rhombohedral-stacked bilayer BN (Ab Bc from bottom to top), P = 1 GPa along the layer normal, ABC notation starting at the bottom, uppercase for anion sites; HSE06 on r²SCAN+rVV10 geometries (remark: not checked against measurements); VBM at K relative to the vacuum level above -6.496 eV; layer-resolved VBM weight (layer 1, numbered bottom to top) 100 %; layer-resolved VBM weight (layer 2, numbered bottom to top) 0.00 %
bilayer of WSSe (S-W-Se from the bottom) in AbA CaC stacking, stacking order: bottom → top, anions: uppercase; HSE06 on r²SCAN+rVV10 geometries (remark: not checked against measurements); energy of the valence band top at the Gamma point measured from the vacuum level above -4.651 eV; layer-resolved VBM weight (layer 1, numbered bottom to top) 85 %; layer-resolved VBM weight (layer 2, numbered bottom to top) 15 %; conduction band edge at K with respect to the vacuum level above the slab -3.260 eV; wavefunction weight on layer 1 from the bottom at the conduction band edge E_c 0.00 %; wavefunction weight on layer 2 from the bottom at the conduction band edge E_c 100 %
3-layer stack of H-MoTe2 in AbA BcB CbC stacking, stacking order: bottom → top, anions: uppercase; HSE06 on r²SCAN+rVV10 geometries (remark: not checked against measurements); VBM at K relative to the vacuum level above -5.166 eV; layer-resolved VBM weight (layer 1, numbered bottom to top) 0.00 %; layer-resolved VBM weight (layer 2, numbered bottom to top) 50 %; layer-resolved VBM weight (layer 3, numbered bottom to top) 50 %; E_CBM(0.60 Γ→K) − E_vac (top side) -3.780 eV; wavefunction weight on layer 1 from the bottom at the conduction band edge E_c 28 %
a 5-layer stack of WS2 in AbA BcB CaC BcB CbC stacking, sites lettered from the bottom, anions in capitals; rev-vdW-DF2 (remark: not checked against measurements); VB edge position relative to E_vac on the upper side -5.334 eV; vacuum-aligned CBM (top-side vacuum reference) -4.265 eV
antiparallel-stacked heterobilayer of SnS2 atop GaS with the stacking sequence AbbA CbA, stacking listed bottom to top, anions in uppercase, layers strained to a common in-plane lattice constant; r²SCAN+rVV10 (remark: not checked against measurements); valence band edge E_v relative to the upper vacuum level (at fractional position 0.24 along the line from Γ to K) -6.356 eV; layer-resolved VBM weight (layer 1, numbered bottom to top) 92 %; layer-resolved VBM weight (layer 2, numbered bottom to top) 8 %; E_CBM(M) − E_vac (top side) -5.101 eV; wavefunction weight on layer 1 from the bottom at the conduction band edge E_c 2 %; wavefunction weight on layer 2 from the bottom at the conduction band edge E_c 98 %
WSe2–MoSe2 bilayer stacked AbA–BaB with the upper MoSe2 layer rotated in plane by 180°, stacking listed bottom to top, anions in uppercase, layers strained to a common in-plane lattice constant; rev-vdW-DF2 (remark: not checked against measurements); VB edge position relative to E_vac on the upper side -5.316 eV; vacuum-aligned CBM (top-side vacuum reference) -4.103 eV
180°-twisted heterobilayer of SnSe2 atop HfSe2 with the stacking sequence AbC AcB, stacking listed bottom to top, anions in uppercase, layers strained to a common in-plane lattice constant; LDA (remark: not checked against measurements); VB edge position relative to E_vac on the upper side -5.665 eV; vacuum-aligned CBM (top-side vacuum reference) -5.368 eV
3R-stacked bilayer MoS2 (AbA BcB), under -1% biaxial strain, stacking listed bottom to top, anions in uppercase; r²SCAN+rVV10 (remark: not checked against measurements); energy of the valence band top at the Gamma point measured from the vacuum level above -5.809 eV; layer-resolved VBM weight (layer 1, numbered bottom to top) 47 %; layer-resolved VBM weight (layer 2, numbered bottom to top) 53 %; E_CBM(0.53 Γ→K) − E_vac (top side) -4.292 eV; wavefunction weight on layer 1 from the bottom at the conduction band edge E_c 59 %; wavefunction weight on layer 2 from the bottom at the conduction band edge E_c 41 %
an SnS-type monolayer of GeS, at +4% strain along the armchair axis with the other axis held, relaxed from a polar start; PBEsol (remark: not checked against measurements); VB edge position relative to E_vac on the upper side -4.876 eV; vacuum-aligned CBM (top-side vacuum reference) -3.419 eV
monolayer SnS in the SnS-type structure, ε_xx = ε_yy = -2%, geometry optimized from a polar structure; HSE06 on r²SCAN+rVV10 geometries (remark: not checked against measurements); valence band maximum relative to the vacuum above (at 0.75 of the way from Γ to X) -4.959 eV; E_CBM(0.81 Γ→Y) − E_vac (top side) -2.916 eV
antiparallel stack of one upper SnSe2 layer and one lower GaSe layer with the AbbA BaC stacking pattern, stacking listed bottom to top, anions in uppercase, layers strained to a common in-plane lattice constant; optB86b-vdW (remark: not checked against measurements); VB edge position relative to E_vac on the upper side -5.882 eV; vacuum-aligned CBM (top-side vacuum reference) -5.399 eV
antiparallel bilayer of GaS on H-MoTe2 in AbA CbbC stacking, stacking listed bottom to top, anions in uppercase, layers strained to a common in-plane lattice constant; r²SCAN+rVV10 (remark: not checked against measurements); VBM at K relative to the vacuum level above -5.060 eV; layer-resolved VBM weight (layer 1, numbered bottom to top) 100 %; layer-resolved VBM weight (layer 2, numbered bottom to top) 0.00 %; conduction band edge at K with respect to the vacuum level above the slab -3.931 eV; wavefunction weight on layer 1 from the bottom at the conduction band edge E_c 100 %; wavefunction weight on layer 2 from the bottom at the conduction band edge E_c 0.00 %
180°-twisted SnSe2 bilayer with AbC AcB stacking, stacking order: bottom → top, anions: uppercase; r²SCAN+rVV10 (remark: not checked against measurements); valence band edge relative to the vacuum level above the top surface (at 0.29 of the distance from Γ to M) -6.284 eV; layer-resolved VBM weight (layer 1, numbered bottom to top) 59 %; layer-resolved VBM weight (layer 2, numbered bottom to top) 41 %; E_CBM(M) − E_vac (top side) -5.327 eV; wavefunction weight on layer 1 from the bottom at the conduction band edge E_c 37 %; wavefunction weight on layer 2 from the bottom at the conduction band edge E_c 63 %
vertical heterostructure of one SnSe2 monolayer on one polar α-In2Se3-type Ga2Se3 monolayer, 1×1/1×1 stacking, polar layer strained to match, polarization pointing toward SnSe2 on its tetrahedral side; rev-vdW-DF2 with spin-orbit coupling (remark: not checked against measurements; rough, as the gap is nearly or fully closed); valence band edge relative to the vacuum level above the top surface (at 0.29 of the distance from Γ to M) -5.451 eV; layer-resolved VBM weight (layer 1, numbered bottom to top) 100 %; layer-resolved VBM weight (layer 2, numbered bottom to top) 0.00 %; E_CBM(M) − E_vac (top side) -5.443 eV; wavefunction weight on layer 1 from the bottom at the conduction band edge E_c 7 %; wavefunction weight on layer 2 from the bottom at the conduction band edge E_c 93 %
multilayer MoSe2 (N = 4, layer sequence AbA CaC AcA CaC), stacking order: bottom → top, anions: uppercase; r²SCAN+rVV10 (remark: not checked against measurements); energy of the valence band top at the Gamma point measured from the vacuum level above -5.246 eV; layer-resolved VBM weight (layer 1, numbered bottom to top) 14 %; layer-resolved VBM weight (layer 2, numbered bottom to top) 43 %; layer-resolved VBM weight (layer 3, numbered bottom to top) 35 %; layer-resolved VBM weight (layer 4, numbered bottom to top) 8 %; E_CBM(0.56 Γ→K) − E_vac (top side) -4.129 eV
a 5-layer stack of WSe2 in AbA BcB CaC BcB AbA stacking, sites lettered from the bottom, anions in capitals; r²SCAN+rVV10 (remark: not checked against measurements); energy of the valence band top at the Gamma point measured from the vacuum level above -5.000 eV; layer-resolved VBM weight (layer 1, numbered bottom to top) 4 %; layer-resolved VBM weight (layer 2, numbered bottom to top) 24 %; layer-resolved VBM weight (layer 3, numbered bottom to top) 44 %; layer-resolved VBM weight (layer 4, numbered bottom to top) 24 %; layer-resolved VBM weight (layer 5, numbered bottom to top) 4 %
vdW trilayer of WS2 (AbA, bottom), MoS2 (CaC, middle) and WS2 (AbA, top), stacking listed bottom to top, anions in uppercase, layers strained to a common in-plane lattice constant; rev-vdW-DF2 with spin-orbit coupling (remark: not checked against measurements); energy of the valence band top at the Gamma point measured from the vacuum level above -5.529 eV; layer-resolved VBM weight (layer 1, numbered bottom to top) 25 %; layer-resolved VBM weight (layer 2, numbered bottom to top) 49 %; layer-resolved VBM weight (layer 3, numbered bottom to top) 25 %; E_CBM(0.53 Γ→K) − E_vac (top side) -4.473 eV; wavefunction weight on layer 1 from the bottom at the conduction band edge E_c 15 %
a parallel bilayer of PtSe2 on HfS2 in AbC AbC stacking, sites lettered from the bottom, anions in capitals, strained to a common lattice; rev-vdW-DF2 (remark: not checked against measurements); VB edge position relative to E_vac on the upper side -5.767 eV; vacuum-aligned CBM (top-side vacuum reference) -5.340 eV
α-In2Se3 homobilayer in the AbBcA BaCcB configuration with both tetrahedrally coordinated sides at the outer surfaces, P = 1 GPa along the layer normal, ABC notation starting at the bottom, uppercase for anion sites; HSE06 on r²SCAN+rVV10 geometries (remark: not checked against measurements; a layer's own planes slip at some shifts, so it may keep its form only by symmetry); valence band edge E_v relative to the upper vacuum level (at fractional position 0.38 along the line from Γ to K) -5.443 eV; layer-resolved VBM weight (layer 1, numbered bottom to top) 51 %; layer-resolved VBM weight (layer 2, numbered bottom to top) 49 %; E_C(Γ) − E_vac,top -4.122 eV; wavefunction weight on layer 1 from the bottom at the conduction band edge E_c 49 %; wavefunction weight on layer 2 from the bottom at the conduction band edge E_c 51 %
a 4-layer stack of WSi2N4 in AbBcBbA BcCaCcB AbBcBbA BcCaCcB stacking, sites lettered from the bottom, anions in capitals; rev-vdW-DF2 (remark: not checked against measurements); VB edge position relative to E_vac on the upper side -5.181 eV; vacuum-aligned CBM (top-side vacuum reference) -3.276 eV
2D In2S3 monolayer of the α-In2Se3 structure type, biaxial strain: -2%, starting geometry for relaxation: polar, metal coordination: 4 (bottom), 6 (top); HSE06 on r²SCAN+rVV10 geometries (remark: not checked against measurements; another form is lower than the polar one); valence band edge relative to the vacuum level above the top surface (at 0.17 of the distance from Γ to M) -7.634 eV; E_C(Γ) − E_vac,top -5.510 eV
4-layer stack of GaS in AbbA BccB CaaC AbbA stacking, stacking order: bottom → top, anions: uppercase; HSE06 on r²SCAN+rVV10 geometries (remark: not checked against measurements); energy of the valence band top at the Gamma point measured from the vacuum level above -6.277 eV; layer-resolved VBM weight (layer 1, numbered bottom to top) 13 %; layer-resolved VBM weight (layer 2, numbered bottom to top) 36 %; layer-resolved VBM weight (layer 3, numbered bottom to top) 38 %; layer-resolved VBM weight (layer 4, numbered bottom to top) 14 %; E_CBM(M) − E_vac (top side) -3.728 eV
a bilayer of MoSSe (Se-Mo-S from the bottom) on MoSSe (S-Mo-Se from the bottom) in AbA BaB stacking, sites lettered from the bottom, anions in capitals; rev-vdW-DF2 (remark: not checked against measurements); VB edge position relative to E_vac on the upper side -6.071 eV; vacuum-aligned CBM (top-side vacuum reference) -4.820 eV
4-layer stack of InSe in AbbA BccB CaaC AccA stacking, stacking order: bottom → top, anions: uppercase; rev-vdW-DF2 with spin-orbit coupling (remark: not checked against measurements); valence band edge E_v relative to the upper vacuum level (at fractional position 0.15 along the line from Γ to K) -5.616 eV; layer-resolved VBM weight (layer 1, numbered bottom to top) 17 %; layer-resolved VBM weight (layer 2, numbered bottom to top) 36 %; layer-resolved VBM weight (layer 3, numbered bottom to top) 33 %; layer-resolved VBM weight (layer 4, numbered bottom to top) 14 %; E_C(Γ) − E_vac,top -5.032 eV